Computed values

substitutional F at a top-layer Si site of the Si-terminated TaSi₂(101̄2) surface, F relaxes off the site by BEEF-vdW on rescaled rev-vdW-DF2 geometries (remark: the same calculation in rev-vdW-DF2 missed its lab check on pure metals) → substitutional formation energy E_f (μ_F from gaseous HF minus 1/2 H₂, μ_Si from bulk solid Si) -0.50 eV, E_seg (vs. equivalent site 4.2 Å deep, negative when this site is preferred) -3.68 eV
a-TiO₂ with a surface OH coverage of 4.1 per nm², reaction C6H11O* + H2O → C6H12O + OH* at a full inhibitor layer of 3-hexyne (bound by hexyne + H* → C6H11*; 2.7 per nm²), 1.46 nm² cell, gas at 10 Pa by transition-state theory on r2SCAN+rVV10 (remark: this method missed its lab check on layers' densities and losses; one patch of a glass that a learned potential made) → Arrhenius activation energy Ea with the adsorbed state as initial state, T = 250 °C 0.81 eV, log10(A / s⁻¹) for the reaction from the adsorbed state at 250 °C 12.2, decadic logarithm of the rate coefficient in s⁻¹ for reaction out of the adsorbed state at 250 °C 4.4, common logarithm of the rate coefficient for the reverse process (per second) at 250 °C 10.8, −kB d ln k_des/d(1/T) of the gaseous product at 250 °C 0.55 eV, log10 of the frequency factor for desorption of the gaseous product in s⁻¹ at 250 °C 17.8